DFT results

[r2SCAN+rVV10] adsorbed NH2 on Ge(111):Cl with every surface Ge site bearing one Cl, coverage 0.80 per nm², intact (remark: distant slab atoms move, so it may depend on the cell's size): shortest bond from adsorbate N to surface Ge = 1.89 Å, shortest hydrogen bond (N-H···Cl, from the adsorbate's H to the acceptor) = 2.44 Å, largest change in N-H bond length on adsorption = -0.003 Å
[RPBE] cubic nickel [Fm-3m, #225], diffusion of interstitial B, ferromagnetic, at the highest saddle for diffusion in three dimensions, B next to 6 Ni: vibrational energy ħω of B in the fixed host (lower of two modes across the path) = 47 meV, vibrational energy ħω of B in the fixed host (higher of two modes across the path) = 118 meV
[DFT-r2SCAN] amorphous indium gallium zinc oxide with an atomic ratio of In:Ga:Zn = 10:1:1, O atom (bonded to 2 In, 1 Ga and 1 Zn; 3.01 Å from the defect) at an O vacancy holding one H (charge +1; as H on metal; the missing O was bonded to 2 In and 1 Ga; nearest metals Ga at 2.0 Å, In at 2.3 Å, In at 2.7 Å, Zn at 3.7 Å and Ga at 3.8 Å) (remark: not checked against measurements; a learned potential made the glass; without the cell's charged background, about 0.2 eV higher per unit of positive charge; with the core hole its sign may differ): initial-state O 1s binding-energy shift (relative to its element's mean in the defect-free film) = 1.09 eV, initial-state O 1s binding-energy shift (relative to the same atom without the defect) = 0.10 eV
[RPBE//rev-vdW-DF2] CH3CH2OH on Rh(111) in the presence of preadsorbed EtCp (1.9 ligands/nm²), 1.57 nm² cell (remark: the same calculation in rev-vdW-DF2 missed its lab check on clean surfaces): adsorption energy (negative if bound) = 0.10 eV
[DFT-r2SCAN] diamond (carbon), interstitial H paired with a C vacancy, net spin 0 μB at charge +1 and 1 μB at charge 0 (remark: may be a broken-symmetry spin state; such barriers missed their lab check, and real ones can be far lower): classical capture barrier from the configuration-coordinate curves (hole capture at charge 0) = 0.03 eV, Marcus capture barrier (hole capture at charge 0) = 0.02 eV
[DFT-r2SCAN] wurtzite ZnO with Be on 8.33% of the cation sites, (0001) film at +2% biaxial strain, one quasi-random Zn44Be4O48 cell, uniform polarization reversal through the layered hexagonal structure (remark: the same calculation in r2SCAN+rVV10 missed its lab check; real films switch at far lower fields): intrinsic coercive field from the path's steepest slope (forward) = 21.8 MV/cm, intrinsic coercive field from the path's steepest slope (backward) = 21.7 MV/cm
[HSE06 on r2SCAN geometries] amorphous indium gallium zinc oxide with an atomic ratio of In:Ga:Zn = 5:1:6, O atom (bonded to 4 Zn; 2.95 Å from the defect) at an O vacancy with one H 2.5 Å away (charge -1; as H on metal; the missing O was bonded to 2 In and 2 Zn; the metals nearest to the vacant site are In at 1.6 Å, In at 1.9 Å, In at 2.5 Å, Zn at 2.5 Å and Zn at 2.8 Å) (remark: such values missed their lab check; a learned potential made the glass; it may ionize in a larger cell; metals trap two of the electrons, and in HSE06 such forms are almost never as stable as charge +1; includes a lasting rearrangement of the glass): quadrupole coupling C_Q of ¹⁷O = -3.86 MHz
[DFT-r2SCAN] cubic magnesium oxide [Fm-3m, #225], Ti incorporated on the Mg sublattice paired with B incorporated on the Mg sublattice, charge +1, C1 symmetry, local vibrational mode: the 4th highest of 4 (remark: its lab check passed, but had no case like this): harmonic wavenumber = 750 cm-1, harmonic wavenumber (¹⁰B in place of ¹¹B at the defect's B) = 770 cm-1
[r2SCAN with HSE06 band edges] orthorhombic lead zirconate, Co incorporated on the Pb sublattice, on the 4g site with 4 O neighbours at a mean 2.50 Å (remark: the carriers may be the host's own; a charge may not be stable; this method missed its lab check): highest stable charge = 4 e
[RPBE//r2SCAN+rVV10] clean (110) surface of InP, reaction In(CH3)3(g) → In(CH3)2* + CH3* (dissociative adsorption; In(CH3)2 goes to the P atom and CH3 to the In atom) at two bonded surface atoms (bare In and bare P), 1.47 nm² cell (remark: not checked against measurements; other bonds change too): reaction energy (from the separated reactants to the product) = -0.38 eV
[HSE06 on r2SCAN geometries] amorphous Ga-Zn mixed oxide with a molar Ga-to-Zn ratio of 1:5, Zn atom (bonded to 3 O and 1 H; to 4 O without the defect; 1.93 Å from the defect) at an O vacancy holding one H (charge +1; as H on metal; the missing O was bonded to 1 Ga and 3 Zn; nearest metals Ga at 1.8 Å, Zn at 2.0 Å, Zn at 2.5 Å, Zn at 2.7 Å and Ga at 3.2 Å) (remark: such values missed their lab check; a learned potential made the glass): quadrupole coupling C_Q of ⁶⁷Zn = -40.1 MHz
[RPBE] cubic indium arsenide [F-43m, #216], in shear on (111) along [11-2], other stresses relaxed: true shear stress (at 1.4% shear strain) = 0.27 GPa, true shear stress (at 3.5% shear strain) = 0.66 GPa, true shear stress (at 7% shear strain) = 1.23 GPa, true shear stress (at 10.5% shear strain) = 1.73 GPa, true shear stress (at 14% shear strain) = 2.17 GPa, true shear stress (at 17.5% shear strain) = 2.52 GPa